Computed values

SnCaSr, (110)-cut slab, ~11 Å thick, outermost Ca replaced by Mg
functional: TASK
calculated direct band gap: 1.011 eV

RhIr2VY2 (C2/m, monoclinic)
functional: HSE06
remark: doubtful: it includes the strain energy of another functional's geometry
formation enthalpy: -0.95 eV per atom

AgP2VS6, Zn-for-P substitution in a sheet, 1 in every 4 substituted
functional: HSE06
remark: not the ground state
cell length a: 6.037 Å
length of lattice vector b: 10.86 Å
thickness between the outermost atoms: 4.347 Å
average distance from the impurity site to the 4 nearest atoms: 2.338 Å
ΔA_atom/A_atom: 2.054 %

PtRuP (F-43m, cubic)
functional: PET-MAD-S 1.6 (machine-learned potential)
Voigt–Reuss–Hill shear modulus: 92.93 GPa
aggregate Young's modulus Y (VRH): 246.9 GPa
second-order elastic constant C11: 471.4 GPa
second-order elastic constant C12: 124.7 GPa
second-order elastic constant C44: 59.56 GPa
νH: 0.329